Si(110) with a full top-site H termination (one H per top Si atom) after adsorbing 3.2 HF per nm², removal of one surface atom as SiF3(g), 1.25 nm² cell; HSE06//r2SCAN+rVV10 (remark: not checked against measurements; a rebuilt layer, which a real surface needn't reach; an upper bound); lowest-energy removal cost among the sites examined, any ligands taken off the surface: 2.82 eV